DFT results

* the gas-phase dissociative electron attachment e⁻ + SiF3(OCH2CF3) → SiF2(OCH2CF3)⁻ + F: ωB97M-V//ωB97X-D3(BJ) (remark: not checked against measurements) thermochemical threshold at 0 K 4.34 eV
* SiC (space group F-43m, No. 216), nitrogen on the carbon sublattice at the C-core Lomer dislocation, Burgers vector 1/2⟨110⟩, line along ⟨110⟩, glide plane (001), core structure: 5/7 ring, one defect per 12.3 Å of line: r²SCAN (remark: the crystal between the cell's cores is strongly sheared) d$_{NN}$(N) at the dislocation core, q = +1 1.79 Å, net atomic charge of N at the dislocation core from Löwdin population analysis, charge state +1 -0.89 e, distance from the dislocation core center to the most stable site, q = +1 2.7 Å, excess Voronoi volume, in the undecorated dislocation core, of the lowest-energy site for defect charge +1 -13.3 %
* W_Sc at the Σ5 (210)[001] STGB in L1₂ Al$_3$Sc, substituting on the most open Sc site, one solute atom per 1.12 nm²: r²SCAN (remark: not checked against measurements) solute segregation energy, referenced to a substitutional site in bulk Al$_3$Sc (negative values favour segregation) 0.30 eV
* InGaZnO$_4$ (amorphous, quench rate = 270 K/ps), In atom (bonded to 6 O at 2.11 to 2.39 Å), defect-free, quenched sample 3: r2SCAN with semicore states (remark: such values missed their lab check, which had only other elements; a learned potential made the glass) ¹¹⁵In NMR quadrupolar coupling parameter C_Q -251 MHz